DFT results

Within r2SCAN, oxygen vacancy (V_O) in amorphous indium gallium zinc oxide with In:Ga:Zn = 3:1:1 (site average, O bonded to 2×In + 2×Ga) (remark: a learned potential made the glass; not checked against measurements) is found to have a relative energy with respect to the average oxygen site, charge +2 of -0.01 eV. Cu on Zn's site next to a vacancy of O in wurtzite ZnO (P63mc) (in its lowest form at each charge) was studied in HSEsol (remark: not checked against measurements), where its relaxation volume for q = +1, EF at the VBM equals 10.6 Å^3, its relaxation volume for q = +1, EF at the CBM equals 13.0 Å^3, its strain derivative of the defect formation energy, dE_f/dε, for biaxial tension in the (001) plane, q = +1, EF at the VBM equals -146 meV/%, its lowest slope of formation energy vs. tensile strain among defect orientations, uniaxial stress along [100], charge +1, Fermi level at the valence band maximum equals -52 meV/% and its formation energy change per unit tensile strain under [100] uniaxial stress, highest value over orientations, q = +1, EF at the valence band maximum equals -34 meV/%. An O atom (bonded to 2 In and 2 Zn; 2.90 Å from the defect) at interstitial H (charge +1; as a hydroxyl; nearest metals Zn at 2.3 Å, In at 2.3 Å, Zn at 2.4 Å, Ga at 2.7 Å and Zn at 3.0 Å) in amorphous 2:1:3 indium-gallium-zinc oxide was studied in r2SCAN (remark: such values missed their lab check; a learned potential made the glass), where its ¹⁷O C_Q equals 1.81 MHz and its electric field gradient asymmetry parameter equals 0.74. Within HSE06 on r2SCAN geometries, an O atom (bonded to 3 In and 1 Zn at 1.95 to 2.31 Å) in amorphous 3:1:2 indium-gallium-zinc oxide (defect-free quenched configuration #5) (remark: such values missed their lab check; a learned potential made the glass) is found to have a ¹⁷O C_Q of 2.35 MHz.